DFT results

bare (0001)-oriented β-Si3N4 surface, C atom (in C11H22HfN3; bonded to 3 H and N; one of 6 alike) of reacted HfCp(NMe2)3 (split into C11H22HfN3 (on N and Si) and H (on N)), coverage 0.67 per nm²
functional: r²SCAN on r²SCAN+rVV10 geometries
remark: the surface is metastable, as it has a lower form; other products may be lower
initial-state Bader charge of C (no core hole): 0.30 e
Bader atomic charge q(C) in the core-hole final state, hole charge counted: -0.81 e
adsorbate's uptake of Bader electrons in response to core ionisation (overstates the charge transfer): 0.15
full span of initial-state C 1s XPS shifts within the set of like atoms (highest − lowest): 0.60 eV

Ga-Zn-O in the amorphous phase (Ga:Zn at. ratio 1:1), O atom (bonded to 1 Ga and 2 Zn; to 2 Ga and 1 Zn without the defect; 3.76 Å from the defect) at interstitial H (charge +1; as a hydroxyl; nearest metals Ga at 2.4 Å, Zn at 2.6 Å, Zn at 2.9 Å, Ga at 3.2 Å and Zn at 3.2 Å)
functional: r2SCAN meta-GGA
remark: not checked against measurements; a learned potential made the glass; includes a lasting rearrangement of the glass; without the cell's charged background, about 0.2 eV higher per unit of positive charge; with the core hole its sign may differ
initial-state ΔBE(O 1s) vs. the O mean in the defect-free film: -0.61 eV
initial-state chemical shift of the O 1s XPS binding energy from the same atom's defect-free value: -0.44 eV